Calculated properties

HISS predicts that a C DB (three Si back bonds) with the DB atom replaced by B near the interface of SiO₂ on the (0001) and (000-1) faces of 4H-SiC (0.9 Å into the 4H-SiC from interface 2, the C face, (000-1), of 4H-SiC against SiO2) (remark: one site in one model; one charge is only metastable; the same calculation in HSE06 missed its lab check) has a thermodynamic transition level ε(-1/-2) relative to the 4H-SiC valence band maximum of 4.39 eV.